Q: What does r2SCAN give for K2Pd3NpS6 in Fmmm?
A: The mean net atomic charge of K from Bader analysis is 0.86 e, the mean net atomic charge of Pd from Bader analysis is 0.28 e, the mean net atomic charge of Np from Bader analysis is 1.98 e and the mean net atomic charge of S from Bader analysis is -0.76 e.

Task: estimate the r2SCAN result for Y5CoSe4 in I4/m.
Answer: mean net atomic charge of Y from Bader analysis 1.67 e, mean net atomic charge of Co from Bader analysis -2.40 e and mean net atomic charge of Se from Bader analysis -1.49 e

Q: What does r2SCAN give for HfNbCu in P4/nmm?
A: The mean net atomic charge of Hf from Bader analysis is 1.04 e, the mean net atomic charge of Nb from Bader analysis is -0.29 e and the mean net atomic charge of Cu from Bader analysis is -0.75 e.

Q: What does r2SCAN give for Sr2Zn4Ga in P2_1/m?
A: The mean net atomic charge of Sr from Bader analysis is 1.32 e, the mean net atomic charge of Zn from Bader analysis is -0.48 e and the mean net atomic charge of Ga from Bader analysis is -0.73 e.